Computed values

Compound & Symmetry & Case & Method & Electron affinity [eV] & observed \\
\hline
(11-1) AgNi(CO3)2 surface & C2/c & terminated by 2 O, with C beneath, from the bulk band edges & r2SCAN+U & 6.2 & - \\
(001) AlVO4 surface & P-1 & terminated by 3 O, with Al beneath, from the bulk band edges & hybrid DFT (HSE06) & 4.1 & - \\
(11-2) Fe2TiO5 surface & C2/c & O-terminated, with O beneath, from the bulk band edges & hybrid DFT (HSE06) & 4.7 & - \\
(110) Lu2Cu2O5 surface & Pna2_1 & CuO-terminated, with a half layer of Lu, O and Lu beneath, from the bulk band edges & DFT (r2SCAN) & 3.3 & - \\
Hf7ZrO16 & I-4m2 & (001) surface, ending in 4 O over Hf3Zr, from the bulk band edges & hybrid DFT (HSE06) & 2.8 & - \\
(2-10) Li2CuW2O8 surface & P-1 & terminated by O (out of CuO4), with Li (out of LiO2), 2 O (out of LiO2), W, CuO3 (out of CuO4) and W beneath, from the bulk band edges & hybrid DFT (HSE06) & 4.8 & - \\
Cs2TcF6 & P-3m1 & (0001) surface, ending in Cs over 3 F, from the bulk band edges & hybrid DFT (HSE06) & 2.1 & - \\
(001) La3Y13O24 surface & C2 & YO2-terminated, with Y2O, YO2 and O beneath, from the bulk band edges & hybrid DFT (HSE06) & 0.6 & - \\
(100) orthorhombic La2Ti2O7 surface & Cmc2_1 & La2Ti2O7-terminated, with La2Ti2O7 beneath, from the bulk band edges & DFT (r2SCAN) & 2.2 & - \\
(1-20) ordered Ge0.4375Si0.5625 surface & P1 & Ge4Si4-terminated, with Ge3Si5 beneath, from the bulk band edges & DFT (r2SCAN) & 4.2 & - \\
(010) Sr5Sn2P6 surface & Pbam & Sr-terminated, with P beneath, from the bulk band edges & hybrid DFT (HSE06) & 1.5 & - \\
(110) ordered Mg0.25Cd0.25Zn0.5O surface & I-42m & O-terminated, with 2 Zn beneath, from the bulk band edges & DFT (r2SCAN) & 5.1 & - \\
(111) rock-salt CsH surface & - & terminated by a half layer of H, with Cs beneath, from the bulk band edges & hybrid DFT (HSE06) & 1.5 & - \\
(001) LuWO4 surface & P2/c & terminated by a half layer of O, with a half layer of O and O beneath, from the bulk band edges & r2SCAN+U & 3.8 & - \\
(010) KCeSiS4 surface & P2_1/m & terminated by a half layer of S, with KCeSiS2 beneath, from the bulk band edges & r2SCAN+rVV10 & 4.0 & - \\
A-type Y2O3 & P-3m1 & (01-11) surface, ending in O over Y, from the bulk band edges & hybrid DFT (HSE06) & 0.6 & Y2O3 (Ia-3): electron affinity 1.84 eV \\
(10-14) ordered Ga0.5Al0.5F3 surface & R-3 & terminated by 2 F, with GaAlF2 beneath, from the bulk band edges & hybrid DFT (HSE06) & 5.0 & - \\
(01-12) Co2Sn3Te3 surface & R-3 & terminated by 2 Sn, with 2 Te beneath, from the bulk band edges & hybrid DFT (HSE06) & 3.8 & - \\
thortveitite-type Mn2P2O7 & C2/m & (110) surface, ending in 2 O over Mn, from the bulk band edges & r2SCAN+U & 2.1 & - \\
(0001) W2MoSe6 surface & P3m1 & Se-terminated, with W, Se, Se, W, Se and Se beneath, from the bulk band edges & r2SCAN+rVV10 & 4.0 & - \\
(100) KZnPO4 surface & Pna2_1 & terminated by a half layer of K, with O, Zn, PO, 2 O, 2 O, PO, Zn, O, 2 K and O beneath, from the bulk band edges & DFT (r2SCAN) & 1.1 & - \\
(100) NiV2O6·4H2O surface & C2/c & O-terminated, with VH beneath, from the bulk band edges & r2SCAN+U & 4.4 & - \\
LiAuS & Fddd & (111) surface, ending in half a plane of Au over Li, from the bulk band edges & DFT (r2SCAN) & 3.4 & - \\
BaNb2N4 & Cc & (010) surface, ending in N over Nb, from the bulk band edges & hybrid DFT (HSE06) & 2.0 & - \\